SevenNet-0 (machine-learned potential) predicts that yttrium scandate in Pm-3m, #221 has an energy relative to the P2/m phase of 373.7 meV atom⁻¹. DFT (PBE) gives VB2 in P6/mmm (on the lattice of NbB2) a D(E) averaged from about 0.2 eV below to about 0.2 eV above EF of 0.585 states/eV per atom and a mean Fermi velocity ⟨vF⟩ of 3.792 10⁵ m/s. r2SCAN meta-GGA predicts that TiNbMoSi6 in P2, #3 (under biaxial strain of +0.75% in the (001) plane) has a D(E) averaged from about 0.2 eV below to about 0.2 eV above EF of 0.305 states/eV per atom, a strain energy Es of 2.117 meV atom⁻¹ and an avg. in-plane stress (+ = tension) of 3.408 GPa. SCAN gives Ge2Sc2Te5 in P3m1, #156 a D(E) averaged from about 0.4 eV below to about 0.4 eV above EF of 0.188 states/eV per atom. DFT (PBEsol) gives ordered GaAs0.5Sb0.5 in P3m1, #156 a lattice parameter a of 4.154 angstrom, a cell parameter along the c axis of 20.55 angstrom, a density of 5.451 g/cm3 and an average distance from each atom to its closest neighbor of 2.515 angstrom. optB88-vdW predicts that PbZrSe3 in R3m, #160 has a volume per atom of 28.8 Å³/atom. GFN1-xTB (tight binding) predicts that B1 silver chloride (under biaxial strain of -0.5% in the (001) plane) (remark: doubtful) has a harmonic mean of the directional hole effective masses of 0.951 m_e. r2SCAN meta-GGA predicts that Hf3TaTi2N6 in C2/m, #12 has a mean bond length between the Ta site and its 6 nearest neighbours of 2.219 angstrom.